Crystal; Case; Functional; Remark; Result
fluorinated anatase TiO2(101), with 5.2 terminal F and 5.2 bridging F per nm²; O atom (bonded to C, and to Ti of the surface) of intact adsorbed HCOOH, coverage 0.86 per nm²; r²SCAN+rVV10; -; "bond length d(O-C) 1.23 angstrom; oxygen–titanium bond distance to the surface 2.19 angstrom; vertical position with respect to the top non-H surface atom prior to adsorption -0.3 angstrom"
amorphous InGaZnO4 with a surface OH density of 6.9 nm⁻²; "O atom (in C6H14O2Ti; bonded to C and Ti; one of 2 alike) of the adsorbed product of the step O-H* + O-Ti(OiPr)3* → (O)2Ti(OiPr)2* + iPrOH (earlier: Ti(OiPr)4 binds at O-H and loses OiPr as iPrOH), at a coverage of 0.86/nm²"; r²SCAN+rVV10; "one small patch, and a learned potential made the glass; the surface is metastable, as it has a lower form; the product may have lower forms"; "bond length d(O-C) 1.42 angstrom; bond length d(O-Ti) 1.81 angstrom; vertical position with respect to the top non-H surface atom prior to adsorption 2.3 angstrom"
α-Al2O3 (0001) (hydroxylated, bridging OH: 15.3 nm⁻²); "O atom (in a molecule with no bond to the surface; bonded to C and Si; one of 4 alike) of intact adsorbed Si(OEt)4, at a coverage of 0.73/nm²"; r²SCAN+rVV10; -; "bond length d(O-C) 1.43 angstrom; bond length d(O-Si) 1.63 angstrom; vertical position with respect to the top non-H surface atom prior to adsorption 3.3 angstrom"
clean Co(0001); O atom (bonded to C, and to 2 Co of the surface) of intact adsorbed EtCOOH, at a coverage of 1.19/nm²; r²SCAN+rVV10; -; "bond length d(O-C) 1.25 angstrom; length of the shortest bond from oxygen to surface cobalt 2.07 angstrom; max. O-Co bond length (adsorbate-substrate) 2.20 angstrom; vertical position with respect to the top non-H surface atom prior to adsorption 1.8 angstrom"